r2SCAN+rVV10 run on vacancy-compensated La-doped ZrO2 in the antipolar Pbca structure, 6.25% La on cation sites, 1.56% V_O on O sites, -3% biaxial strain relative to the polar phase's (111) plane, lowest-energy orientation for this phase, one Zr30La2O63 SQS cell (remark: not checked against measurements) finished: energy relative to the polar o-phase (Pca2_1) film = -0.6 meV per formula unit
r2SCAN-D4/SMD//B3LYP-D4 run on strained SiO2 cluster model Si(OH)2O(SiH2O)2 (ring), Si-O bond of Si(OH)2-O, aqueous cleavage by H3PO4 with H3O⁺, reactants plus 3 explicit H2O, preformed etchant complex conc. 1 M, associative mechanism (remark: this method missed its lab check) finished: Gibbs free energy of the reactant complex relative to the separated reactants at 25 °C = 26.3 kJ mol⁻¹, Gibbs free energy change at 25 °C from the separated reactants to transition state 1 (Si-O bond-forming step) = 63.9 kJ mol⁻¹, relative free energy ΔG of the adduct IM1 at 25 °C (separated reactants taken as zero) = 51.1 kJ mol⁻¹, TS2 free energy vs. free reactants (2 H transfers, 25 °C) = 59.1 kJ mol⁻¹, Gibbs energy ΔG of the 2nd intermediate (addition complex) relative to the infinitely separated reactants at 25 °C = 57.4 kJ mol⁻¹, Gibbs energy ΔG at 25 °C of the third TS referenced to the separated reactants (Si–O bond rupture accompanied by 2 hydrogen transfers) = 64.6 kJ mol⁻¹
LAK on r2SCAN geometries run on a-InGaZnO (In:Ga:Zn = 3:2:1), O atom (bonded to 1 In, 1 Ga and 2 Zn; 3.15 Å from the defect) at an O vacancy (charge 0; the missing O was bonded to 2 In, 1 Ga and 1 Zn; nearest metals Zn at 1.5 Å, Ga at 1.7 Å, In at 2.2 Å, In at 2.7 Å and In at 3.2 Å) (remark: such values missed their lab check; a learned potential made the glass; the sign means little, as η is near 1) finished: ¹⁷O quadrupole coupling constant (C_Q) = -1.39 MHz
r2SCAN+rVV10 run on Si0.5Ge0.5(100)-(2×1), with one H on each dimer atom, etch step (*Ge)(*Si)(*SiH)GeH + Cl2(g) → (*Ge)(*SiH)GeHCl + *SiCl (Cl2 breaking the Ge-Si back bond), at the Ge that starts bonded to H at 1.54, Si at 2.40, Si at 2.46 and Ge at 2.44 Å, whose 2.40 Å bond breaks, 1.22 nm² cell (remark: its k-points omit Γ, so the gap may be too wide; one random arrangement of the alloy) finished: slab HOMO energy vs. vacuum before the reaction step = -5.06 eV, E_LUMO (slab, before reaction, vs. vacuum) = -3.38 eV, E_HOMO − E_vac of the slab (after the step, any gaseous product desorbed) = -5.53 eV, vacuum-referenced energy of the slab's lowest unoccupied state after reaction and desorption of any volatile product = -3.84 eV
GGA-PBEsol run on perovskite-phase BaZrO3 with 1 bismuth and 1 sodium co-substituted for barium in every 8 formula units, most stable of the arrangements considered, mechanically free, symmetry Pm, pseudocubic a, b, c from shortest to longest (remark: the same calculation in PBEsol on the r2SCAN+rVV10 structure missed its lab check) finished: ion-clamped dielectric constant in the a direction = 5.01, ε∞ (E ∥ b) = 4.94, high-frequency dielectric constant along c = 4.92
harmonic transition-state theory on r2SCAN+rVV10//rev-vdW-DF2 run on SiCl3F* → SiCl2F* + Cl* elementary reaction on Si-terminated ZrSi2 ((021) facet, axes c < a < b) (remark: the same calculation in rev-vdW-DF2 missed its lab check on barriers; DFT didn't follow the whole path) finished: log10 of the forward rate constant in s⁻¹ at 200 °C = 9.2, log10 of the forward rate constant in s⁻¹ at 300 °C = 9.7, log10 of the forward rate constant in s⁻¹ at 400 °C = 10.1, log10 of the reverse rate coefficient in s⁻¹ per surface site at 300 °C, for unit coverages of the reacting species = -4.6, common logarithm of the reaction probability per molecule striking the surface from the gas at 300 °C = -3.6
rev-vdW-DF2 run on H/Si(110) (H-capped everywhere but the reacting site), band of the Si-H stretch of SiH bonded to Ge and two Si (one mode per cell) beside the reacting site before the step PH3(g) → PH2* + H* (at two bonded surface atoms (bare Ge and bare Ge)), supercell cross-section 1.3 nm² (remark: not checked against measurements) finished: out-of-plane IR intensity per cell = 5.8 km/mol
r2SCAN+rVV10 run on a-Nb2O5, reaction Nb-O + NH3 → Nb-NH2 + H-O of one molecule with one Nb-O bond, at one typical 2.05 Å bond of the attacked NbO7 unit, leaving O shared by 2 Nb with a bond angle of 110°, product-state values (remark: a learned potential made the glass; other bonds change too; the attacked bond doesn't fully break) finished: r(Nb_attacked–O_leaving) = 2.17 Å, internuclear distance r between the attacked niobium and the nitrogen of the attacking molecule = 2.19 Å, distance between the attacking molecule's nitrogen and the transferring hydrogen = 3.72 Å, interatomic distance between the departing O and the migrating H = 0.97 Å
PBE0-D3(BJ)/SMD//B3LYP-D4 with 12 explicit outer waters run on displacement of H2O from [Ce(H2O)8]³⁺ by CH4N2O to form [Ce(CH4N2O)(H2O)7]³⁺ in aqueous solution, ligand, in any protonation state: urea (remark: the same calculation in ωB97M-V/SMD missed its lab check; the method's mean absolute error on like measurements is 3.3 log units) finished: lg K for complex formation at 25 °C = 2.0
rev-vdW-DF2 run on the reaction Ni(Cp)* + H* → Ni* + CpH* on Ni/Si-terminated NiSi(010) (axes b < a < c) (remark: this method puts whole depositions too far uphill) finished: surface reaction energy ΔE, each adsorbate in its own cell = -0.29 eV
HSE06 on r2SCAN geometries run on a-InGaZnO (In:Ga:Zn = 2:1:2), O atom (bonded to 3 In and 1 Ga; 2.37 Å from the defect) at an O vacancy holding one H (charge -1; as H on metal; the missing O was bonded to 2 In and 1 Ga; nearest metals Ga at 1.6 Å, In at 1.6 Å, In at 2.8 Å, Ga at 3.2 Å and Zn at 3.5 Å) (remark: such values missed their lab check; a learned potential made the glass; it may ionize in a larger cell; metals trap two of the electrons, and in HSE06 such forms are almost never as stable as charge +1) finished: ¹⁷O quadrupole coupling constant (C_Q) = -1.29 MHz
CCSD(T)//ωB97X-D3(BJ) run on gas-phase dissociative ionization e⁻ + SnEt4 → SnEt3 + C2H5⁺ + 2 e⁻ (remark: not checked against measurements) finished: thermodynamic energy threshold E_thr at 0 K = 10.91 eV
LAK on r2SCAN geometries run on CdTe:Na (F-43m, N_Na = 2.3×10²⁰ cm⁻³, 1.56% of Cd sites), non-SOC calculation, ordered array of charge-neutral dopants, undoped r2SCAN+rVV10 cell parameters (remark: the same calculation in HSE06 missed its lab check) finished: Burstein–Moss shift ΔEBM (undoped host, rigid bands, same hole concentration) = 0.164 eV, m_opt (pristine host, rigid-band model, equal hole density) = 0.604 m₀, unscreened Drude plasma frequency of the pure host with equivalent rigid-band hole doping = 0.718 eV
r2SCAN + Kubo-Greenwood on PBEsol geometries run on hexagonal Ru in P63/mmc, randomly distributed substitutional Ta on Ru sites, 3.1 defects per 100 lattice sites, static lattice, directionally averaged finished: ρ_res = 8.5 micro-ohm cm, residual resistivity per unit defect concentration = 2.7 μΩ cm per % of sites
harmonic transition-state theory on RPBE//rev-vdW-DF2 run on reaction SiH4* + F* → SiH3* + HF* on Si-terminated PtSi(011) (axes b < a < c) precovered with 5.1 F per nm², cell cross-section 1.58 nm^2 (remark: it may split as it lands; the surface itself rearranges; the barrier may be too high, as the path starts above the reactants' lowest state) finished: 200 °C forward rate constant per site at unit coverages, log10(k/s⁻¹) = -10.5, 300 °C forward rate constant per site at unit coverages, log10(k/s⁻¹) = -6.6, 400 °C forward rate constant per site at unit coverages, log10(k/s⁻¹) = -3.8
r²SCAN run on cubic BN, interstitial potassium, lowest-energy structure on the migration pathway (remark: a rival form or path lies close; not checked against measurements) finished: lowest principal value of the force dipole tensor at defect charge q = +1, Fermi level at the top of the valence band (positive when it dilates the crystal) = 20.2 eV, intermediate principal double-force moment of the defect (elastic dipole, positive = expansive), charge +1, Fermi level at the top of the valence band = 20.2 eV, maximum principal elastic dipole, charge +1, EF − E_VBM = 0 (positive for expansion) = 101.8 eV
HSE06 on r2SCAN geometries run on amorphous In-Ga oxide (In:Ga = 1:2), O atom (bonded to 1 In and 2 Ga; 3.77 Å from the defect) at an O vacancy with one H 4.3 Å away (charge +1; as H on metal; the missing O was bonded to 1 In and 2 Ga; the metals nearest to the vacant site are Ga at 1.9 Å, In at 2.0 Å, Ga at 2.3 Å, In at 2.9 Å and Ga at 3.5 Å) (remark: such values missed their lab check; a learned potential made the glass) finished: ¹⁷O quadrupole coupling constant (C_Q) = 4.22 MHz
harmonic transition-state theory on r2SCAN+rVV10//rev-vdW-DF2 run on reaction AlH3(N(CH3)3)* → AlH2(N(CH3)3)* + H* on Mo(110) precovered with 3.6 N(CH3)2 per nm², cell cross-section 1.12 nm^2 (remark: the same calculation in rev-vdW-DF2 missed its lab check on clean surfaces' barriers; the layer rearranges into a higher form than its reference, and a lower one may exist; may be too fast, as any rise to the separated fragments isn't counted) finished: log10 γ (reaction probability per gas-phase collision with the surface, no blocking by the layer, 300 °C) = 0.0
PBEsol on HSE06 geometries run on wurtzite GaN in P63mc, Sc on Ga's site next to a vacancy of Ga, charge 0, spin 3/2, about Cs symmetry, nucleus: Ga with 4 N at 1.93 to 1.95 Å, 3.89 Å from the atom with the most spin finished: ⁶⁹Ga quadrupole coupling constant = 7.67 MHz, spin-up minus spin-down electron count in the atom's Voronoi cell = 0.001 electrons
r2SCAN+rVV10 run on antipolar orthorhombic (Pbca) Hf0.5Zr0.5O2 with uncompensated vacancies on 1.56% of the O sites, clamped to the polar phase's (111) plane at 0% biaxial strain, in its own lowest orientation, one quasi-random Hf16Zr16O63 cell finished: effective coordination of Hf atoms = 6.9, average bond length of Hf = 2.137 Å, effective coordination of Zr atoms = 6.6, average bond length of Zr = 2.147 Å, effective coordination of O atoms = 3.4, average bond length of O = 2.140 Å
rev-vdW-DF2 run on reaction SiH3N(CH3)2* → N(CH3)2* + SiH3* on Si-terminated IrSi(011) (axes b < a < c) precovered with 7.6 Si per nm², cell cross-section 1.57 nm^2 finished: dTS(N-Si), breaking bond = 2.53 Å, ν_imag of the transition state (magnitude, slab frozen) = 108 cm⁻¹, net atomic Bader charges summed over the adsorbate in the transition state = -0.44 e, ZPE(TS) − ZPE(reactant state) = -0.06 eV
optB88-vdW//rev-vdW-DF2 run on Al(CH3)2 adsorbed on Al/Sc-terminated Al3Sc(111) precovered with 3.0 (Cp) per nm², 2.03 nm² cell (remark: the same calculation in rev-vdW-DF2 missed its lab check on clean surfaces; the surface itself rearranges; may include a further rebuilding of the surface; the clean surface's cell may differ in width) finished: ΔΔE_ads vs. clean surface (positive = weaker binding) = 0.22 eV
DD-PBE0 on HSE06 geometries run on Al1 N1, substitutional hafnium on the aluminum site, charge 0, spin 1/2, about Cs symmetry, nucleus: Al with 4 N at 1.87 to 1.90 Å, 5.27 Å from the atom with the most spin (remark: the isotropic part lacks core polarization) finished: ²⁷Al Fermi contact coupling A_iso = 17.5 MHz, ²⁷Al anisotropic hyperfine constant b (A∥ = a + 2b) = 0.94 MHz
r2SCAN+rVV10 run on α-cristobalite SiO2(101) surface with 4.9 single silanol groups per nm², band of the Hf-O stretch of OH bonded to Hf and Zr (one mode per cell) at the reacting site after the step Zr-O-H* + HfCl4 → Zr-O-HfCl3* + HCl (earlier: ZrCl4 binds at O-H and loses Cl as HCl, then H2O replaces the grafted group's Cl with OH, releasing HCl (three times)), supercell cross-section 1.6 nm² (remark: not checked against measurements; the product may have lower forms; less sure, as it couples to atoms that were held) finished: out-of-plane IR intensity per cell = 2.8 km/mol
ωB97M-V//r2SCAN+rVV10 run on hydroxylated wurtzite ZnO(0001), with 5.6 bridging OH per nm², reaction O-SnCl3* + H2O → O-SnCl2(OH)* + HCl (co-reactant's ligand exchange; following O-H* + SnCl4 → O-SnCl3* + HCl; the grafted Sn is bonded to one O and one OH of the surface), 1.08 nm² cell (remark: r2SCAN+rVV10 missed its lab check on barriers; a higher saddle may lie on the way; the barrier may be largely the molecule's release from another site; the polar slab has an unscreened field; the saddle may be that of another motion) finished: surface reaction barrier from the adsorbed reactant, E_act = 1.57 eV, ETS − E(separated reactants) = 0.29 eV, reverse barrier from an intermediate = 0.06 eV, overall kinetic barrier for reaction and desorption (largest cumulative climb between any state and a later one) = 1.93 eV
r²SCAN run on polar orthorhombic (Pca21) HfO2 with Al on 3.12% of the cation sites, Sc on 3.12% of the cation sites and compensating vacancies on 1.56% of the O sites, stress-free, one quasi-random Hf30AlScO63 cell (remark: not checked against measurements) finished: average ion-clamped dielectric constant ε∞ = 4.64
r2SCAN ΔSCF on r2SCAN+rVV10 geometries run on uncovered (110) face of tungsten, N atom (bonded to 2 C and Ta, and to W of the surface; one of 3 alike) of intact adsorbed Ta(NMe2)5, 0.88 nm⁻² coverage (remark: not checked against measurements; partly dissociated, with a bond stretched by over 18%; at best metastable, as a reacted form is lower) finished: core-level N 1s binding-energy shift (relative to N bonded to 2 C and Ta in gaseous Ta(NMe2)5, a mean over 5 such atoms, after adding the adsorbate-free surface's work function) = 0.57 eV, initial-state part of the N 1s shift (relative to N bonded to 2 C and Ta in gaseous Ta(NMe2)5, a mean over 5 such atoms, after adding the adsorbate-free surface's work function) = 2.67 eV, final-state (screening) part of the N 1s shift (relative to N bonded to 2 C and Ta in gaseous Ta(NMe2)5, a mean over 5 such atoms, after adding the adsorbate-free surface's work function) = -2.10 eV
r²SCAN run on orthorhombic C1 Mo2 in Pbcn, Fe impurity, rich limits from the elemental reference phases or the onset of spontaneous vacancy formation, neglecting secondary compound phases (remark: this method missed its lab check) finished: equilibrium activation energy for diffusion by the Mo vacancy mechanism, relative to its most stable site (Mo-rich limit) = 4.95 eV, equilibrium Ea for Mo-vacancy-assisted diffusion from the ground-state site, C-rich = 4.69 eV
ωB97M-V/SMD//B3LYP-D4 run on aqueous cleavage of the Ti-N bond of Ti(OOH)(OH)2-NHTi(OH)3 (a cluster model of titanium nitride in peroxide) by HF, 3 added explicit waters, c(etchant) = 1 mol/L, via initial addition of the new group to the metal (remark: this method missed its lab check; the change with temperature is unreliable; the metal has fewer neighbors than in many solids, so may react far more easily than its film; the metal may hold too few waters; ωB97M-V's barriers on metals are below measured ones; forms with a further bridge, which can be much lower, were left out) finished: ΔG‡ at 80 °C (maximum rise in G from the reactants or any prior minimum) = 24.5 kJ mol⁻¹, log10 k (Eyring, per bond, k in s⁻¹, 80 °C, 1 M etchant) = 9.3
HSE06 ΔSCF on r2SCAN+rVV10 geometries run on bare amorphous HfO2, C atom (bonded to 3 H and O) of intact adsorbed MeOH, coverage 0.84 per nm² (remark: its lab check passed, but had no case like this; one small patch, and a learned potential made the glass; at best metastable, as a reacted form is lower) finished: EB(C 1s) (adsorbate-free surface E_vac = 0, calibrated to one experimental line) = 292.22 eV
ωB97M-V/SMD//B3LYP-D4 with 12 explicit outer waters run on equilibrium [La(SO4)(H2O)8]⁺ + SO4²⁻ ⇌ [La(SO4)2(H2O)7]⁻ + H2O in aqueous solution, ligand, in any protonation state: sulfate (remark: this method missed its lab check; the method's mean absolute error on like measurements is 2.5 log units) finished: lg K for complex formation at 25 °C = 2.0, ΔrG° at 25 °C = -11.5 kJ mol⁻¹
rev-vdW-DF2 run on bare Ir(111), ordered monolayer of C6H6O (R-OH → RO* + ½ H2, R = phenyl) (remark: not checked against measurements; a thicker slab probably binds a little more strongly; a small difference, which magnifies errors) finished: energy change per molecule added on taking the packing density from 4.49 to 5.24 per nm² (negative if energy is released) = 0.4 eV